{"formula": "monoclinic AsS2", "sg": "C2", "case": "holes", "xc": "HSE06 + SOC", "Seebeck coefficient S at T = 600 K and doping concentration 1e+18 cm⁻³ [uV/K]": 649, "Seebeck coefficient S at T = 600 K and doping concentration 1e+19 cm⁻³ [uV/K]": 451, "Seebeck coefficient S at T = 600 K and doping concentration 1e+20 cm⁻³ [uV/K]": 259, "Seebeck coefficient S at T = 600 K and doping concentration 1e+21 cm⁻³ [uV/K]": 101}
{"formula": "orthorhombic Cd2HgO3", "sg": "Imm2", "case": "electrons as charge carriers", "xc": "HSE06 + SOC", "Seebeck coefficient S at T = 600 K and doping concentration 1e+18 cm⁻³ [uV/K]": -197, "Seebeck coefficient S at T = 600 K and doping concentration 1e+19 cm⁻³ [uV/K]": -115, "Seebeck coefficient S at T = 600 K and doping concentration 1e+20 cm⁻³ [uV/K]": -48}
{"formula": "monoclinic Ta2SrO6", "sg": "C2/m", "case": "holes", "xc": "HSE06 + SOC", "Seebeck coefficient S at T = 600 K and doping concentration 1e+18 cm⁻³ [uV/K]": 804, "Seebeck coefficient S at T = 600 K and doping concentration 1e+19 cm⁻³ [uV/K]": 606, "Seebeck coefficient S at T = 600 K and doping concentration 1e+20 cm⁻³ [uV/K]": 409, "Seebeck coefficient S at T = 600 K and doping concentration 1e+21 cm⁻³ [uV/K]": 223}
{"formula": "SiAsSe3", "sg": "R-3", "case": "electrons", "xc": "r2SCAN + SOC", "Seebeck coefficient S at T = 600 K and doping concentration 1e+18 cm⁻³ [uV/K]": -669, "Seebeck coefficient S at T = 600 K and doping concentration 1e+19 cm⁻³ [uV/K]": -471, "Seebeck coefficient S at T = 600 K and doping concentration 1e+20 cm⁻³ [uV/K]": -277, "Seebeck coefficient S at T = 600 K and doping concentration 1e+21 cm⁻³ [uV/K]": -109}
{"formula": "AgBO2", "sg": "I-42d", "case": "holes", "xc": "r2SCAN + SOC", "Seebeck coefficient S at T = 600 K and doping concentration 1e+18 cm⁻³ [uV/K]": 861, "Seebeck coefficient S at T = 600 K and doping concentration 1e+19 cm⁻³ [uV/K]": 663, "Seebeck coefficient S at T = 600 K and doping concentration 1e+20 cm⁻³ [uV/K]": 465, "Seebeck coefficient S at T = 600 K and doping concentration 1e+21 cm⁻³ [uV/K]": 273}
{"formula": "orthorhombic MoVAlO7", "sg": "Pnma", "case": "holes", "xc": "r2SCAN + SOC", "Seebeck coefficient S at T = 600 K and doping concentration 1e+18 cm⁻³ [uV/K]": 766, "Seebeck coefficient S at T = 600 K and doping concentration 1e+19 cm⁻³ [uV/K]": 568, "Seebeck coefficient S at T = 600 K and doping concentration 1e+20 cm⁻³ [uV/K]": 370, "Seebeck coefficient S at T = 600 K and doping concentration 1e+21 cm⁻³ [uV/K]": 178}
{"formula": "monoclinic CaScO5As", "sg": "C2/c", "case": "holes", "xc": "r2SCAN + SOC", "Seebeck coefficient S at T = 600 K and doping concentration 1e+18 cm⁻³ [uV/K]": 765, "Seebeck coefficient S at T = 600 K and doping concentration 1e+19 cm⁻³ [uV/K]": 566, "Seebeck coefficient S at T = 600 K and doping concentration 1e+20 cm⁻³ [uV/K]": 368, "Seebeck coefficient S at T = 600 K and doping concentration 1e+21 cm⁻³ [uV/K]": 168}
{"formula": "tetragonal Sn2CdMgP4", "sg": "I-4", "case": "holes", "xc": "HSE06 + SOC", "Seebeck coefficient S at T = 600 K and doping concentration 1e+18 cm⁻³ [uV/K]": 639, "Seebeck coefficient S at T = 600 K and doping concentration 1e+19 cm⁻³ [uV/K]": 442, "Seebeck coefficient S at T = 600 K and doping concentration 1e+20 cm⁻³ [uV/K]": 254, "Seebeck coefficient S at T = 600 K and doping concentration 1e+21 cm⁻³ [uV/K]": 98}